We ran hybrid DFT (HSE06) on WTiC₂ (P31m, trigonal) and found that its E_form is 0.01 eV/atom.
When B7NAs6 (R3) is calculated with DFT (r2SCAN), the E_form is -0.07 eV/atom.
We ran DFT (r2SCAN) on ordered Sr₁.₇₅Ca₀.₂₅As (R3m, rhombohedral) and found that its E_form is -1.05 eV/atom.
When HfZr₂WN₄ (P2/m, monoclinic) is calculated with DFT (LDA) (remark: doubtful: it includes the strain energy of another functional's geometry), the E_form is -1.72 eV/atom.
We ran hybrid DFT (HSE06) on Sc₂In₂S (R3̄m, rhombohedral) and found that its E_form is -1.00 eV/atom.
When SrZn₂F₆ (C2/m, monoclinic) is calculated with DFT (r2SCAN), the E_form is -3.11 eV/atom.
We ran DFT (r2SCAN) on Cu₂InAlTe₄ (I4̄2m, tetragonal) and found that its E_form is -0.39 eV/atom.
We ran DFT (PBEsol) on Nb₂W₂O₁₁ (R3̄m, rhombohedral) (remark: doubtful: it includes the strain energy of another functional's geometry) and found that its E_form is -2.39 eV/atom.
When Al₂Ga₂P₂AsSb (Pmm2, orthorhombic) is calculated with DFT (PBEsol), the E_form is -0.32 eV/atom.
We ran DFT (LDA) on Ba₂SrCl₆ (P6̄2m, hexagonal) (remark: doubtful: it includes the strain energy of another functional's geometry) and found that its E_form is -2.77 eV/atom.
When ilmenite-type CuVO₃ (R3̄, rhombohedral) is calculated with hybrid DFT (HSE06), the E_form is -1.74 eV/atom.
We ran DFT (r2SCAN) on RhCuAs (F-43m) and found that its E_form is -0.14 eV/atom.
We ran rMS-RPBEl on AgIn₃As₂Se₂ (P4̄m2, tetragonal) and found that its E_form is -0.29 eV/atom.
When Zr₅RuAl₄ (P4/mmm, tetragonal) is calculated with PET-MAD-S 1.6 (machine-learned potential), the E_form is -0.49 eV/atom.
When TaNb₅As₂P₄ (P1, triclinic) is calculated with DFT (r2SCAN), the E_form is -0.98 eV/atom.
We ran BLYP on In4N3Sb (R3m) (remark: doubtful: it includes the strain energy of another functional's geometry) and found that its E_form is 0.24 eV/atom.
We ran r2SCAN+SOC on B₈P₅Sb₃ (Pm, monoclinic) (remark: doubtful: it includes the strain energy of another functional's geometry) and found that its E_form is -0.05 eV/atom.
When Ga2Al3P3As2 (Imm2) is calculated with DFT (LDA) (remark: doubtful: it includes the strain energy of another functional's geometry), the E_form is -0.47 eV/atom.
When Nb₄B₂SnO (P6̄m2, hexagonal) is calculated with DFT (LDA), the E_form is -0.91 eV/atom.
When CdTlF₆ (R3̄, rhombohedral) is calculated with r2SCAN+SOC, the E_form is -1.80 eV/atom.
We ran MACE-MPA-0 (machine-learned potential) on Ni₅Pb (R32, rhombohedral) and found that its E_form is 0.18 eV/atom.
We ran TM on InSbTe4 (C2/m) (remark: doubtful: it includes the strain energy of another functional's geometry) and found that its E_form is -0.10 eV/atom.
We ran DFT (PBEsol) on HfAuAl (F4̄3m, cubic) and found that its E_form is -0.55 eV/atom.
We ran HSE06+D3(BJ) on HfSnSSe3 (Cm) and found that its E_form is -1.07 eV/atom.
When Hg₃WN₄ (I4̄2m, tetragonal) is calculated with PET-MAD-S 1.6 (machine-learned potential), the E_form is 0.44 eV/atom.
When KIBr (C2/m, monoclinic) is calculated with mBEEF, the E_form is -1.39 eV/atom.
We ran rev-vdW-DF2 on Ta3Mo2WB6 (C2) (remark: doubtful: it includes the strain energy of another functional's geometry) and found that its E_form is -0.65 eV/atom.
When BaAsSi (P6̄m2, hexagonal) is calculated with rev-vdW-DF2, the E_form is -0.51 eV/atom.
When ordered AlP₀.₈Sb₀.₂ (Cm, monoclinic) is calculated with r2SCAN+D3(BJ), the E_form is -0.59 eV/atom.
We ran hybrid DFT (HSE06) on TiMoVCrC₂ (P4mm, tetragonal) and found that its E_form is -0.30 eV/atom.
We ran SevenNet-l3i5 (machine-learned potential) on MgBi₂F₈ (C2/m, monoclinic) and found that its E_form is -2.78 eV/atom.
When Sc₄Au₃In (R3̄m, rhombohedral) is calculated with SOGGA, the E_form is -0.72 eV/atom.